1. Heusler NbCo2Al (Fm-3m), Ge substituting for Al, 1 in 8: PBEsol (remark: doubtful: the average over energy may be far from the value at the Fermi level itself, and can even change the other way) spin polarization P close to the Fermi level -6.44 %
2. Pt4In7Fe (Fd-3m, #227), distant dopant pair: r²SCAN (remark: doubtful) spin polarization P close to the Fermi level -21.54 %
3. Zr3VTe8 (R-3m, #166): r²SCAN+D3(BJ) (remark: doubtful: the cells may be in different spin or electronic states, so their differences needn't come from the stated change) spin polarization P close to the Fermi level 45.52 %, highest spin moment of any atom 1.905 Bohr magnetons
4. FeCoAs4 (P2/m), Si substituting for As (next to 1 As, 2 Co and 1 Fe), 1 in 16: r²SCAN (remark: doubtful) spin polarization P close to the Fermi level 21.46 %, net spin magnetisation per cell 3 Bohr magnetons, highest spin moment of any atom 0.879 Bohr magnetons
5. TiBiSe2 (P-6m2, #187), (11-20) facet, t_film = 3.5 Å: HSE06 (remark: doubtful) spin polarization P close to the Fermi level 55.59 %